Simulation summary

crystal	system	method	remark	(+/-) transition level below the conduction band [eV]
F on O's site in amorphous InGaZnO4 of low density (4.75 g/cm³)	at an O site originally bonded to Ga at 1.82 Å, In at 2.07 Å, In at 2.17 Å	DD-PBE0	a learned potential made the glass; not checked against measurements; one site in one model	0.63